Simulation summary

1. diamond-cubic Ge (Fd-3m), In on Ge's site next to a vacancy of Ge, in its lowest form at each charge: DD-r²SCAN relaxation volume (charge 0) -15.9 Å³, slope of the formation energy with tensile biaxial strain in the (001) plane (charge 0, minimum over orientations) 77 meV/%, slope of the formation energy with tensile biaxial strain in the (001) plane (charge 0, maximum over orientations) 104 meV/%, slope of the formation energy with tensile strain under uniaxial stress along [110] (charge 0, minimum over orientations) -26 meV/%, slope of the formation energy with tensile strain under uniaxial stress along [110] (charge 0, maximum over orientations) 102 meV/%
2. ordered Hf₀.₅Zr₀.₅O₂ (Pc, #7), complex formed by Y substituting for Hf and Ta substituting for Hf, an ordered alloy, in its lowest form at each charge: r2SCAN (remark: not checked against measurements) relaxation volume (charge -1, Fermi level at the valence band top) 5.5 Å³, relaxation volume (charge -1, Fermi level at the conduction band bottom) 3.4 Å³
3. alpha-Al₂O₃ (R3̄c, #167), complex formed by Ga substituting for Al and Cl substituting for O, in its lowest form at each charge: r2SCAN (remark: not checked against measurements) relaxation volume (charge +1, Fermi level at the valence band top) 14.4 Å³, relaxation volume (charge +1, Fermi level at the conduction band bottom) 22.3 Å³, slope of the formation energy with tensile biaxial strain in the (001) plane (charge +1, Fermi level at the valence band top) -278 meV/%, slope of the formation energy with tensile strain under uniaxial stress along [100] (charge +1, Fermi level at the valence band top, minimum over orientations) -116 meV/%, slope of the formation energy with tensile strain under uniaxial stress along [100] (charge +1, Fermi level at the valence band top, maximum over orientations) -87 meV/%
4. ZnO, complex formed by Si substituting for Zn and Na substituting for Zn, in its lowest form at each charge: DD-r²SCAN (remark: not checked against measurements) relaxation volume (charge +1, Fermi level at the valence band top) 2.8 Å³, relaxation volume (charge +1, Fermi level at the conduction band bottom) 5.3 Å³, slope of the formation energy with tensile biaxial strain in the (001) plane (charge +1, Fermi level at the valence band top) -68 meV/%, slope of the formation energy with tensile strain under uniaxial stress along [100] (charge +1, Fermi level at the valence band top, minimum over orientations) -35 meV/%, slope of the formation energy with tensile strain under uniaxial stress along [100] (charge +1, Fermi level at the valence band top, maximum over orientations) -7 meV/%
5. tetragonal rutile SnO₂, complex formed by a missing O atom and Sb substituting for Sn, in its lowest form at each charge: DD-r²SCAN (remark: the pair may not be bound; not checked against measurements) relaxation volume (charge +3, Fermi level at the valence band top) 0.4 Å³, relaxation volume (charge +3, Fermi level at the conduction band bottom) 26.2 Å³, slope of the formation energy with tensile biaxial strain in the (001) plane (charge +3, Fermi level at the valence band top) 36 meV/%, slope of the formation energy with tensile strain under uniaxial stress along [100] (charge +3, Fermi level at the valence band top) 7 meV/%
6. β-Ga₂O₃, complex formed by a missing O atom and Ca substituting for Ga, in its lowest form at each charge: r2SCAN (remark: not checked against measurements) relaxation volume (charge -1, Fermi level at the valence band top) 6.4 Å³, relaxation volume (charge -1, Fermi level at the conduction band bottom) -0.8 Å³, slope of the formation energy with tensile biaxial strain in the (001) plane (charge -1, Fermi level at the valence band top) -66 meV/%, slope of the formation energy with tensile strain under uniaxial stress along [100] (charge -1, Fermi level at the valence band top) -48 meV/%
7. VSi₂ (P6₂22, #180), Bᵢ diffusion, at the highest saddle for diffusion in three dimensions, B next to 3 Si and 3 V: r2SCAN (remark: rough, from a coarse k-mesh) relaxation volume 10.8 Å³
8. GaN, complex formed by Mn substituting for Ga and Be substituting for Ga, in its lowest form at each charge: DD-r²SCAN (remark: not checked against measurements) relaxation volume (charge 0) -7.1 Å³, slope of the formation energy with tensile biaxial strain in the (001) plane (charge 0) 123 meV/%, slope of the formation energy with tensile strain under uniaxial stress along [100] (charge 0, minimum over orientations) -4 meV/%, slope of the formation energy with tensile strain under uniaxial stress along [100] (charge 0, maximum over orientations) 64 meV/%
9. 4H-SiC (P6₃mc, #186), complex formed by N in an interstitial position and Ti substituting for Si, in its lowest form at each charge: DD-r²SCAN (remark: not checked against measurements) relaxation volume (charge 0) 14.8 Å³, slope of the formation energy with tensile biaxial strain in the (001) plane (charge 0) -547 meV/%, slope of the formation energy with tensile strain under uniaxial stress along [100] (charge 0, minimum over orientations) -276 meV/%, slope of the formation energy with tensile strain under uniaxial stress along [100] (charge 0, maximum over orientations) -103 meV/%
10. GaAs, complex formed by Zn substituting for Ga and S substituting for As, in its lowest form at each charge: r2SCAN relaxation volume (charge 0) -4.9 Å³, slope of the formation energy with tensile biaxial strain in the (001) plane (charge 0) 25 meV/%, slope of the formation energy with tensile strain under uniaxial stress along [110] (charge 0) 13 meV/%
11. rock-salt ZrN (Fm3̄m, #225), complex formed by a missing Zr atom and Sn substituting for Zr, in the lowest form on its migration path: RPBE (remark: a rival form or path lies close; not checked against measurements) relaxation volume 0.2 Å³
12. NiSi (Pnma, #62), C at a vacancy trap on the Si sublattice, C next to 5 Ni: r2SCAN (remark: rough, from a coarse k-mesh) relaxation volume -5.2 Å³